{"compound": "the reaction AlHF* → AlF* + H* on Ru(0001)", "method": "RPBE//rev-vdW-DF2", "activation barrier from the adsorbed reactant [eV]": 0.05}
{"compound": "CH₂C(C)O* dissociation to CHC(C)O* + H* at the (110) surface of molybdenum", "method": "rev-vdW-DF2", "remark": "this method missed its lab check", "activation barrier from the adsorbed reactant [eV]": 1.00}